Compound; Symmetry; Case; Functional; Result
intermetallic W5Mo2; Fmmm; +3.6% axial strain in the [010] direction; MACE-MPA-0 (machine-learned potential); "energy relative to the unstrained structure 21.84 meV/atom; uniaxial normal stress (compression negative) 11.95 GPa"
K2BiSbO6; Fm-3m; at p = 9 GPa; PW91; calculated energy gap 0.00 eV